α-cristobalite SiO2(101) with a surface Cl concentration of 4.9 × 10¹⁴ atoms/cm², etch step (*O)2SiCl2 + HCl(g) → (*O)SiCl3 + *OH (HCl breaking the Si-O back bond; once the site has reacted with 1 HCl), simulation box with 1.63 nm² in-plane area by r2SCAN+rVV10 (remark: so low a frequency is only rough) => lower bound for the imaginary wavenumber at the transition state 113 cm^-1